crystal  space group  system  theory  result  measured
AgGaTe2  I-42d  -  HSE06 hybrid DFT  theoretical smallest direct gap 1.18 eV  band gap 1.32 eV (chalcopyrite, 300 K)
ZnBe2Te3  Cmc21  (100) surface  r2SCAN meta-GGA  surface energy 0.34 J/m²  -
LaBi3Ge3Se9S3  Cc, No. 9  temperature: 300  Boltzmann equation in PET-MAD, on a structure that the potential relaxed and DFT didn't  average lattice thermal conductivity at 300 K from the Boltzmann transport equation with a machine-learned potential 0.34 W/(m·K); κph at 300 K along the most thermally conductive direction, from the BTE using a machine learning potential (MLP) 0.37 W/(m·K); lowest principal lattice thermal conductivity (LTC) at 300 K from a phonon BTE calculation with a machine learning potential (MLP) 0.29 W/(m·K); max-to-min anisotropy ratio of the phonon thermal conductivity at 300 K from BTE calculations with a machine-learned force field 1.25; isotropic average of κl at 300 K in the absence of isotopic disorder (MLFF-based Boltzmann transport calculation) 0.34 W/(m·K); average fractional linewidth Γ/ω at T = 300 K from the phonon BTE with an ML potential 3.55 %  -
PdSeS  P212121, No. 19  temperature: 300  r2SCAN+rVV10  r2SCAN Boltzmann-transport lattice thermal conductivity κl along the best-conducting direction at 300 K 19.58 W/(m·K); isotropic average of the lattice thermal conductivity tensor at 300 K without isotopic disorder (phonon Boltzmann equation, r2SCAN meta-GGA) 13.06 W/(m·K); Γ_4ph/Γ_total of heat-carrying phonons at 300 K (r2SCAN, BTE) 11.7 %; phonon mean free path at 50% cumulative lattice thermal conductivity at 300 K (BTE, r2SCAN) 80.0 nm; r2SCAN-BTE κl ∥ a at 300 K 16.16 W/(m·K); κL along b at 300 K (r2SCAN, phonon BTE) 19.58 W/(m·K)  -
YSbO4  P-1, No. 2  -  r2SCAN meta-GGA  cell volume per atom 12.5 A^3/atom  -
NaN5  C2/c  gap: G0W0  the Bethe-Salpeter equation (on r2SCAN's bands)  Eb^BSE (lowest singlet exciton) 3.976 eV; energy offset ΔE of the lowest optically bright exciton from the lowest singlet state 995 meV; offset above S1 of the lowest singlet exciton that is not optically dark 0.000 meV; total oscillator strength of the first bright excitonic transition 0.64 per nm³; first bright exciton's oscillator strength in its most strongly absorbed polarisation 1.9 per nm³; E(S1) − E(T1) 872.7 meV  -
Ba5Bi6O18  R3m, No. 160  -  r2SCAN meta-GGA  reflectance difference between polarizations at 633 nm 8 points; avg. imaginary dielectric constant from band-to-band transitions (800–2500 nm) 5.2; mean absorption cross section per unit volume of a small sphere in water at wavelengths from 700 to 1350 nm 18.2 μm² per μm³; mean absorption cross section per unit volume of a small sphere in water at wavelengths from 400 to 700 nm 8.1 μm² per μm³  -
InAlTe2IBr  P3m1  -  r2SCAN+rVV10 with independent particles and HSE06's gap  spread of the absorption onset energy E_onset between polarisations 0.90 eV; ε∞ (IPA) 5.69; maximum theoretical power conversion efficiency (PCE) of a solar absorber layer 500 nm thick 12.2 %; linear absorption coefficient at a wavelength of 589 nm 0.00 per μm  -